Computed values

compound	case	theory	remark	result
bare CoSi2(111), ending in a Si-Co-Si trilayer	F atom (bonded to Si; one of 2 alike) of intact adsorbed SiF2, coverage 0.91 per nm²	PBEsol ΔSCF on r2SCAN+rVV10 geometries	not checked against measurements	core-level F 1s binding-energy shift (relative to F bonded to Si in gaseous SiF2, after adding the adsorbate-free surface's work function) -2.33 eV
BHF2 adsorbed on Ru(0001)	-	RPBE//rev-vdW-DF2	the same calculation in rev-vdW-DF2 missed its lab check on binding energies	harmonic free energy of adsorption at 10 Pa (200 °C) 0.74 eV; harmonic free energy of adsorption at 10 Pa (300 °C) 0.98 eV; harmonic free energy of adsorption at 10 Pa (400 °C) 1.21 eV